CsRb(SH)2 [#87] | DD-r2SCANH with spin-orbit coupling | smallest vertical gap relative to the band gap E_g, both from DD-r2SCANH: 0.00 eV
AuIn5Se4S4 [Cmm2] | DD-r2SCANH with spin-orbit coupling | smallest vertical gap relative to the band gap E_g, both from DD-r2SCANH: 0.27 eV
K3GaTe3 [#14] | DD-r2SCANH with spin-orbit coupling | smallest vertical gap relative to the band gap E_g, both from DD-r2SCANH: 0.05 eV
thorium oxide selenide [#129] | DD-r2SCANH with spin-orbit coupling | smallest vertical gap relative to the band gap E_g, both from DD-r2SCANH: 0.00 eV